Calculated properties

Formula; Symmetry; System; Functional; Result
SnPtS4; Imma, No. 74; neutral antisite tin on the platinum sublattice, 24-atom supercell; HSE06@PBE; "calculated widest gap near the Fermi level 1.622 eV; calculated gap between filled and empty levels 1.622 eV"
rock-salt TiN; Fm-3m; (001) surface, 10.5 Å film; r²SCAN; surface energy 1.51 J/m²